Simulation summary

NiCu9 (Cm), uniaxial strain ∥ [001]: -3%
functional: MACE-MPA-0 (machine-learned potential)
energy relative to the unstrained cell: 3.729 meV/atom
uniaxial stress, positive in tension: -3.175 GPa

CdHgZn6Te8 (Cm), uniaxial strain ∥ [010]: +3%
functional: Stillinger-Weber (force field)
energy relative to the unstrained cell: 5.052 meV/atom
uniaxial stress, positive in tension: 1.855 GPa

PtCu3 (Pmm2), -3% uniaxial strain along [010]
functional: MEAM (force field)
remark: doubtful: it relaxed to a cell whose proportions differ from the given one's by over 8%
energy relative to the unstrained cell: 6.278 meV/atom
uniaxial stress, positive in tension: -5.204 GPa

C6H8N2O2 (P21/c), +2% equibiaxial strain in (010)
functional: PET-OMAD-S+D3(BJ) (machine-learned potential)
energy relative to the unstrained cell: 0.180 meV/atom
mean in-plane stress, positive in tension: 0.316 GPa

In2Ga3P4As (Cm), uniaxial strain ∥ [100]: -1%
functional: GFN1-xTB (tight binding)
energy relative to the unstrained cell: 0.779 meV/atom
uniaxial stress, positive in tension: -1.045 GPa

A15 Nb3In, +1.5% strain along [110], no Poisson relaxation
functional: PET-OMat-S (machine-learned potential)
energy relative to the unstrained cell: 1.704 meV/atom
uniaxial stress, positive in tension: 1.751 GPa

PdAu2In (P3m1), uniaxial strain ∥ [11-20]: -2.25%
functional: GGA-PBEsol
remark: doubtful
energy relative to the unstrained cell: -0.071 meV/atom

CsCl-type RhIn (Pm-3m), uniaxial strain ∥ [111]: +1.5%
functional: SevenNet-l3i5 (machine-learned potential)
energy relative to the unstrained cell: 1.411 meV/atom
uniaxial stress, positive in tension: 1.717 GPa

CaTcF6 (R-3), -2% equibiaxial strain in (0001)
functional: PET-MAD-S 1.6 (machine-learned potential)
energy relative to the unstrained cell: 1.565 meV/atom
mean in-plane stress, positive in tension: -0.681 GPa

TiNbN2 (P4/mmm), +1.6% equibiaxial strain in (001)
functional: PET-MAD-S 1.6 (machine-learned potential)
energy relative to the unstrained cell: 9.612 meV/atom
mean in-plane stress, positive in tension: 9.055 GPa

InGa2B2Bi5 (R3m), +2.4% equibiaxial strain in (0001)
functional: r²SCAN
remark: doubtful
energy relative to the unstrained cell: 8.728 meV/atom

Ge3Si6C (R3m), -1% equibiaxial strain in (0001)
functional: PET-OMAD-S (machine-learned potential)
energy relative to the unstrained cell: 2.202 meV/atom
mean in-plane stress, positive in tension: -1.897 GPa

CuAu-ordered CuInS2, +1.6% equibiaxial strain in (001)
functional: PET-OMAD-S (machine-learned potential)
energy relative to the unstrained cell: 2.272 meV/atom
mean in-plane stress, positive in tension: 1.086 GPa

KLiZnO2 (C2/m), +3.6% strain along [001], no Poisson relaxation
functional: SevenNet-l3i5 (machine-learned potential)
energy relative to the unstrained cell: 5.420 meV/atom
uniaxial stress, positive in tension: 3.444 GPa

SnGe2C3Si2 (P1), +1.2% equibiaxial strain in (001)
functional: N12
energy relative to the unstrained cell: 2.969 meV/atom
mean in-plane stress, positive in tension: 2.926 GPa

GaAl6Sb4As3 (R3m), +3% biaxial strain parallel to (0001), zero out-of-plane strain
functional: r²SCAN
energy relative to the unstrained cell: 21.18 meV/atom
mean in-plane stress, positive in tension: 4.011 GPa